Simulation summary

formula; case; functional; remark; result
gaseous BCl2(NH2); name: aminodichloroborane; CCSD(T)//ωB97X-D3(BJ); -; vertical ionization potential 11.09 eV
gaseous WF3Cl2; name: dichlorotrifluorotungsten; B2GP-PLYP-D3(BJ)//ωB97X-D3(BJ); not checked against measurements; "vertical ionization potential 9.01 eV; AIE 8.64 eV; EA_vert 2.18 eV; adiabatic electron affinity (AEA) 2.89 eV; anion vertical detachment energy 3.37 eV"
gaseous Hf(MeCp)Me(OMe); name: methoxo(methyl)(methylcyclopentadienyl)hafnium; PBE0-D3(BJ)//ωB97X-D3(BJ); not checked against measurements; "vertical ionization potential 5.87 eV; AIE 5.70 eV; EA_vert 0.04 eV"
gaseous Zr(NH2)3; name: triamidozirconium; ωB97M-V//ωB97X-D3(BJ); not checked against measurements; "vertical ionization potential 5.79 eV; AIE 5.72 eV; adiabatic electron affinity (AEA) 0.08 eV; anion vertical detachment energy 0.26 eV"
gaseous AlH3(PMe3); name: trihydrido(trimethylphosphine)aluminium; PBE0-D3(BJ)//ωB97X-D3(BJ); not checked against measurements; "vertical ionization potential 9.31 eV; first adiabatic ionization energy (cation fragmented but still loosely held together) 7.62 eV"
gaseous GeMe3(NEt2); name: (diethylamino)trimethylgermane; ωB97M-V//ωB97X-D3(BJ); not checked against measurements; "vertical ionization potential 7.53 eV; AIE 7.07 eV"
gaseous CClBr3; name: tribromochloromethane; ωB97M-V//ωB97X-D3(BJ); -; vertical ionization potential 10.40 eV
gaseous NSi2H6; name: disilylaminyl radical; B2GP-PLYP-D3(BJ)//ωB97X-D3(BJ); not checked against measurements; "vertical ionization potential 9.82 eV; adiabatic ionization energy (rearranged cation) 5.69 eV; EA_vert 2.43 eV; anion vertical detachment energy 3.44 eV"
gaseous MoCp2F; name: bis(cyclopentadienyl)fluoromolybdenum; B2GP-PLYP-D3(BJ)//ωB97X-D3(BJ); not checked against measurements; "vertical ionization potential 6.19 eV; AIE 5.93 eV; EA_vert 0.50 eV; adiabatic electron affinity (AEA) 0.96 eV; anion vertical detachment energy 1.21 eV"
gaseous Co(SiH3)(CO); name: carbonyl(silyl)cobalt; CCSD(T)//ωB97X-D3(BJ); not checked against measurements; "vertical ionization potential 8.74 eV; AIE 7.42 eV; EA_vert 1.32 eV; adiabatic electron affinity (AEA) 1.77 eV; anion vertical detachment energy 1.93 eV"
gaseous ZrF4(OMe2); name: (dimethyl ether)tetrafluorozirconium; B2GP-PLYP-D3(BJ)//ωB97X-D3(BJ); not checked against measurements; "vertical ionization potential 11.77 eV; first adiabatic ionization energy (cation fragmented but still loosely held together) 10.46 eV"
gaseous Si(OMe)3(OtBu); name: (tert-butoxy)trimethoxysilane; r²SCAN-D4//ωB97X-D3(BJ); not checked against measurements; "vertical ionization potential 9.12 eV; AIE 8.81 eV"
gaseous InH3(PH3); name: trihydrido(phosphine)indium; r²SCAN-D4//ωB97X-D3(BJ); not checked against measurements; "vertical ionization potential 9.50 eV; first adiabatic ionization energy (cation fragmented but still loosely held together) 7.30 eV; adiabatic electron affinity EA_ad (anion fragments into a weakly bound complex) 0.36 eV; vertical electron detachment energy of the weakly bound anionic fragment complex 1.43 eV"
gaseous BH2(OiPr); name: isopropoxyborane; PBE0-D3(BJ)//ωB97X-D3(BJ); not checked against measurements; "vertical ionization potential 10.75 eV; AIE 9.74 eV"
gaseous InMe(NHtBu); name: (tert-butylamido)(methyl)indium; r²SCAN-D4//ωB97X-D3(BJ); not checked against measurements; "vertical ionization potential 6.99 eV; AIE 5.90 eV; EA_vert 0.90 eV; adiabatic electron affinity (AEA) 1.53 eV; anion vertical detachment energy 1.70 eV"
gaseous In(CF3); name: (trifluoromethyl)indium; B2GP-PLYP-D3(BJ)//ωB97X-D3(BJ); not checked against measurements; "vertical ionization potential 8.76 eV; AIE 8.02 eV; EA_vert 0.65 eV; adiabatic electron affinity (AEA) 0.73 eV; anion vertical detachment energy 0.78 eV"
gaseous Ta(SH)2; name: bis(sulfanyl)tantalum; PBE0-D3(BJ)//ωB97X-D3(BJ); "not checked against measurements; a ground state's spin is unsure"; "vertical ionization potential 7.35 eV; adiabatic ionization energy (rearranged cation) 6.17 eV; EA_vert 1.16 eV; adiabatic electron affinity (AEA) 1.26 eV; anion vertical detachment energy 1.40 eV"
gaseous Rh(EtCp)2; name: bis(ethylcyclopentadienyl)rhodium; r²SCAN-D4//ωB97X-D3(BJ); not checked against measurements; "vertical ionization potential 4.66 eV; AIE 4.49 eV"
gaseous HfCl2(NEt2); name: dichloro(diethylamido)hafnium; ωB97M-V//ωB97X-D3(BJ); not checked against measurements; "vertical ionization potential 6.90 eV; adiabatic ionization energy (rearranged cation) 6.29 eV; EA_vert 0.73 eV; adiabatic electron affinity (AEA) 0.84 eV; anion vertical detachment energy 1.05 eV"
gaseous Mo(NtBu)H2; name: (tert-butylimido)dihydridomolybdenum; CCSD(T)//ωB97X-D3(BJ); not checked against measurements; "vertical ionization potential 8.29 eV; AIE 6.71 eV; EA_vert 0.80 eV; adiabatic electron affinity (AEA) 1.03 eV; anion vertical detachment energy 1.65 eV"
gaseous HfHCl2; name: dichlorohydridohafnium; ωB97M-V//ωB97X-D3(BJ); not checked against measurements; "vertical ionization potential 7.97 eV; AIE 7.57 eV; EA_vert 1.00 eV; adiabatic electron affinity (AEA) 1.05 eV; anion vertical detachment energy 1.15 eV"
gaseous SO(OH); name: hydroxooxosulfur; B2GP-PLYP-D3(BJ)//ωB97X-D3(BJ); not checked against measurements; "vertical ionization potential 9.09 eV; AIE 8.78 eV; EA_vert 0.49 eV; adiabatic electron affinity (AEA) 0.98 eV; anion vertical detachment energy 1.26 eV"
gaseous Ga(GeH3)Cl2; name: dichloro(germyl)gallium; ωB97M-V//ωB97X-D3(BJ); not checked against measurements; "vertical ionization potential 10.43 eV; AIE 9.60 eV; EA_vert 0.31 eV; adiabatic electron affinity (AEA) 1.53 eV; anion vertical detachment energy 2.61 eV"
gaseous BH2F; name: fluoroborane; r²SCAN-D4//ωB97X-D3(BJ); this method's mean absolute error is over its lab check's limit; vertical ionization potential 12.24 eV